DFT results

Q: What does r2SCAN+U+rVV10 give for Mn3Sn5Br16 (space group Cm)?
A: The average volume of manganese atoms by Bader partitioning is 12.5 Å³, the average volume of tin atoms by Bader partitioning is 23.7 Å³ and the average volume of bromine atoms by Bader partitioning is 37.9 Å³.

Q: What does r2SCAN+rVV10 give for Ca4Pd3Sb8 (space group P-4m2)?
A: The 3d-projected local density of states at the Fermi level per eV per calcium atom is 0.35, the 4d-projected local density of states at the Fermi level per eV per palladium atom is 0.32, the 5s-projected local density of states at the Fermi level per eV per antimony atom is 0.027 and the 5p-projected local density of states at the Fermi level per eV per antimony atom is 0.58.

Task: estimate the DFT-r2SCAN result for YWB4 (space group Pbam).
Answer: hole eff. mass (c direction) 0.16 m₀, hole effective mass along the a axis 0.91 m₀ and b-axis hole effective mass 2.5 m₀

Task: estimate the DFT-r2SCAN result for La3Zn2Ga9 (space group Immm).
Answer: closest Zn–Ga contact distance 2.58 Å, shortest Ga–Ga distance 2.61 Å and closest La–Ga contact distance 3.18 Å